First-principles data

Within r2SCAN+rVV10, the reaction H* + H* → H2(g) (recombinative desorption) at two neighbouring top atoms (Ge-H and Sn-H) on H-covered Ge(111) (1.25 nm² cell) is found to have a zero-point correction to the activation barrier of -0.08 eV and a zero-point correction to the reaction energy (to the separated products) of -0.11 eV.